Calculated properties

Task: estimate the PBEsol result for PdPtBi2O8 [P2/m] (-0.5% biaxial strain in the (100) plane).
Answer: b-axis lattice constant 6.636 Å and lattice parameter c 4.819 Å